Calculated properties

## Ga2PN in P-4m2, #115
GGA-PBEsol results
mixing energy relative to GaN and GaP in the F-43m structure: 223.5 meV/atom